Calculated properties

## NbAs (I41md)
PET-OMAD-S (machine-learned potential) results
formation energy from the elements: -0.74 eV per atom

## Mo3IrO8 (R-3), -1.6% biaxial strain in the (0001) plane
r²SCAN results
net spin moment: 0.42 Bohr magnetons per atom

## Li2CoGeO4 (P2/m), +1% uniaxial strain along [010]
PBEsol results
longest Ge–X distance (X = first-shell neighbor): 1.967 Å
avg. transverse strain εT: -0.238 %

## ZrTi3O8 (P-4m2), -1.5% uniaxial strain along [110]
PET-OMat-S (machine-learned potential) results
volume per atom: 12.4 A^3/atom

## Au2O3Br (R-3m), on the lattice of Au2O3Cl
PBEsol results
average nearest-neighbor distance: 2.186 Å
mean Br-site bond distance (CN = 6): 2.935 Å

## ZnSn3O4 (Pmm2)
PBEsol results
remark: doubtful: it includes the strain energy of another functional's geometry
formation energy from the elements: -1.28 eV per atom

## SnSiO4 (P21/c)
PBE0@PBE results
calculated energy gap: 4.72 eV

## Sc2In3Ga3O12 (R3), on the lattice of Sc2Al3In3O12
PBEsol results
calculated energy gap: 2.86 eV